Computed values

Task: estimate the r²SCAN+SOC result for sodium substituting for tin (Na(Sn)) in Cr3Si-type Mo3Sn (1 in 8).
Answer: substitution energy E_sub 3.13 eV